(100) NiCdF4 surface [Cmmm], 10.4 Å film
functional: N12-SX
ionization potential: 9.07 eV